RPBE run on S diffusion along the coincidence interface of Rh(111) with N-terminated WC-type TaN(0001), 16:13 surface unit cells, twist angle 13.9°, in-plane strain in TaN of 1.5% and 1.5% (remark: the same calculation in r2SCAN missed its lab check; an idealized interface) finished: migration energy of the S–vacancy pair on Rh sites along [-101] = 1.30 eV, migration energy of the S–vacancy pair on Rh sites along [1-21] = 1.30 eV